Computed values

Compound, Symmetry, System, Functional, Net spin on the atom (in its Voronoi cell) [electrons]
diamond cubic Si, Fd3̄m, "Mnᵢ-B_Si pair, charge +1, spin 5/2, about C3v symmetry, nucleus: Si with 4 Si at 2.35 to 2.47 Å and 1 Mn at 2.48 Å, 2.48 Å from the atom with the most spin, mean of 3 alike", DD-PBE0 on HSE06 geometries, 0.092